Task: estimate the HSE06 result for La2YCu3O6 (space group C2/m).
Answer: calculated smallest direct gap 3.973 eV

Task: estimate the evGW@r²SCAN result for β-Li3PO4 (space group Pmn21) (-1% uniaxial strain parallel to [100]).
Answer: calculated smallest direct gap 10.33 eV
In the lab, unstrained Li3PO4 (γ, Pnma) shows a band gap of 8.0 eV (single crystal).

Q: What does HSE06 give for Na3Ba3Sb2Bi (space group P-62m) (at 3 GPa)?
A: The calculated smallest direct gap is 1.218 eV and the harmonic mean of the directional hole effective masses is 0.253 m_0.

Q: What does BLYP give for CaPb2Te3 (space group Immm) (-1% uniaxial strain parallel to [010])?
A: The calculated smallest direct gap is 1.479 eV.

Task: estimate the r2SCAN result for wurtz-stannite Cu2HgSiSe4.
Answer: calculated smallest direct gap 0.303 eV

Task: estimate the WC result for Rb3TcO4 (space group I-42m) (+2% uniaxial strain along [100]).
Answer: calculated smallest direct gap 1.042 eV

Q: What does HSE06 give for Ag2P2O7 (space group C2/m)?
A: The calculated smallest direct gap is 0.670 eV.

Task: estimate the evGW0@r²SCAN result for Sr2ZrSnO6 (space group P4/mmm).
Answer: calculated smallest direct gap 5.327 eV and median of the energy distribution of optical transitions 11.05 eV

Q: What does r2SCAN give for Sr2LaO3F (space group P4/nmm)?
A: The calculated smallest direct gap is 2.328 eV.

Task: estimate the HSE06 result for Rb2CsNbO4 (space group I-42m) (+4.5% shear strain between [001] and [100]).
Answer: calculated smallest direct gap 4.983 eV

Q: What does TM give for ZrPt2Se6 (space group C2/m)?
A: The calculated smallest direct gap is 0.682 eV.

Q: What does DD-r²SCANH give for Ba2Sr4TiO8 (space group I4/mmm)?
A: The calculated smallest direct gap is 4.837 eV and the median of the energy distribution of optical transitions is 10.87 eV.

Q: What does WC give for Be2Ge2P3Bi (space group C2)?
A: The calculated smallest direct gap is 0.593 eV.

Q: What does DD-r²SCANH give for HgCN2 (space group P21/c) (-0.5% isotropic strain within the (001) plane)?
A: The calculated smallest direct gap is 3.827 eV and the median of the energy distribution of optical transitions is 8.451 eV.

Task: estimate the PBEsol+U result for PbZrO3 (space group Amm2).
Answer: calculated smallest direct gap 2.834 eV

Q: What does HSE06 give for Mg2P2O7 (space group P21/c) (in the Fe2P2O7 lattice)?
A: The calculated smallest direct gap is 7.443 eV.